DFT (r2SCAN) predicts that Fe2HfSi2 (I4/mmm) has a computed energy gap of 0.00 eV. hybrid DFT (HSE06) predicts that WTeS (R3m) has a computed energy gap of 0.69 eV. DFT (r2SCAN) predicts that Cr2BaTe4 (P21/m) has a computed energy gap of 0.46 eV. hybrid DFT (HSE06) gives NaBO2 (R-3c) a computed energy gap of 6.04 eV. In the lab, NbFeSr2O6 (Fm-3m) shows a band gap of 2.06 eV (cubic double perovskite). hybrid DFT (HSE06) gives NbFeSr2O6 (Fm-3m) a computed energy gap of 3.50 eV. hybrid DFT (HSE06) predicts that CsLu2BiO6 (C2/m) has a computed energy gap of 3.29 eV. hybrid DFT (HSE06) gives TlBiHf2O6 (R3) a computed energy gap of 3.26 eV. r2SCANh predicts that Ti2La3N5I2 (Cmmm) has a computed energy gap of 2.06 eV. DD-RSH-CAM with spin-orbit coupling gives CuK2P (Cmcm) a computed energy gap of 2.58 eV. r2SCAN+rVV10 predicts that NbCsN2 (I-42d) has a computed energy gap of 2.09 eV. hybrid DFT (HSE06) predicts that GdNBr3 (F222) has a computed energy gap of 5.04 eV. r2SCAN+D4 predicts that (POCl3)(Cl2) (P-1) has a computed energy gap of 3.10 eV. Experiment gives FePS (arsenopyrite type, P21/c) a band gap of 0.25 eV (ceramic, thermal gap, from data above 500 K, resistivity versus temperature). DFT (PBE) predicts that FePS (P213) has a computed energy gap of 0.00 eV. DFT (r2SCAN) gives Be10Al2C5N2 (R-3m) (no spin) a computed energy gap of 1.80 eV. hybrid DFT (HSE06) gives AlKTe2 (I4/mcm) a computed energy gap of 2.48 eV. r2SCAN+U predicts that LiV4O5 (P-1) has a computed energy gap of 0.00 eV. hybrid DFT (HSE06) gives AlLiK2H6 (R-3m) a computed energy gap of 3.70 eV. hybrid DFT (HSE06) predicts that VCrSr2O6 (Fm-3m) has a computed energy gap of 1.95 eV. hybrid DFT (HSE06) gives Li4Sr3V2N6 (C2/m) a computed energy gap of 0.87 eV. DFT (r2SCAN) predicts that half-Heusler NiYAs has a computed energy gap of 0.62 eV. hybrid DFT (HSE06) predicts that Cu3BS3 (P63) has a computed energy gap of 2.48 eV. DFT (r2SCAN) gives V3Ti3Si2B (P-62m) a computed energy gap of 0.00 eV. HSE06 with spin-orbit coupling predicts that SnP2Se6 (R3) has a computed energy gap of 1.33 eV. DFT (r2SCAN) gives Mn4CSe2 (I4122) a computed energy gap of 0.87 eV.